Simulation summary

Crystal & Case & Theory & G0W0 quasiparticle band gap (r2SCAN starting point) [eV] & Smallest same-spin direct gap from G0W0 on top of r²SCAN [eV] & CBM exchange splitting ΔEex (G₀W₀/r²SCAN) [eV] & Quasiparticle spin splitting of the VB edge in r²SCAN-based G_0W_0 [eV] \\
\hline
α-vanadyl sulfate & start: r²SCAN & G0W0 from r2SCAN & 3.71 & 3.80 & 0.61 & 2.24 \\